According to r²SCAN+rVV10//rev-vdW-DF2, cyclo[CH(O)CHCHCHCHCH](ads) + O(ads) → cyclo[CCH(O)CHCHCHCH](ads) + OH(ads) on Ru(10-11) (remark: the same calculation in rev-vdW-DF2 missed its lab check) has a transition-state energy relative to the separately adsorbed reactants of 1.71 eV.

At the r²SCAN+rVV10//rev-vdW-DF2 level, cyclo[CCCH2CH2CCCH2CH2](ads) + O(ads) → cyclo[CCCH2CH2CCCH2CH](ads) + OH(ads) on Ir(211) (remark: the same calculation in rev-vdW-DF2 missed its lab check) shows a transition-state energy relative to the separately adsorbed reactants of 1.69 eV.

According to r²SCAN+rVV10//rev-vdW-DF2, HCl_ads + O_ads -> OH_ads + Cl_ads on NbSi2(10-12) (Si-terminated) (remark: the same calculation in rev-vdW-DF2 missed its lab check; the surface itself rearranges) has a transition-state energy relative to the separately adsorbed reactants of 0.14 eV.

According to RPBE//rev-vdW-DF2, the reaction CH* + O* → OH* + C* on Rh(111) has a transition-state energy relative to the separately adsorbed reactants of 1.89 eV.

According to optB88-vdW//rev-vdW-DF2, the surface reaction Al(CH3CH(CH2)CH3)2(ads) + TiCl4(ads) → Al(CH3CH(CH2)CH3)2Cl(ads) + TiCl3(ads) on Al-terminated Al3Ti(110) (remark: the same calculation in rev-vdW-DF2 missed its lab check; further bonds break past the saddle) has a transition-state energy relative to the separately adsorbed reactants of 0.58 eV.

At the optB88-vdW//rev-vdW-DF2 level, HCl_ads + O_ads -> OH_ads + Cl_ads on Mo5Si3(110) (Si-terminated) (remark: the same calculation in rev-vdW-DF2 missed its lab check) shows a transition-state energy relative to the separately adsorbed reactants of 0.12 eV.

According to r²SCAN+rVV10//rev-vdW-DF2, the reaction C2H2* + O* → CHC* + OH* on Mo(321) (remark: the same calculation in rev-vdW-DF2 missed its lab check) has a transition-state energy relative to the separately adsorbed reactants of 1.50 eV.

At the RPBE//rev-vdW-DF2 level, the reaction W(N(CH3)2)* + H* → W* + HN(CH3)2* on W(110) (remark: the saddle is only one stage's, and another may be higher; DFT didn't follow the whole path) shows a transition-state energy relative to the separately adsorbed reactants of 0.99 eV.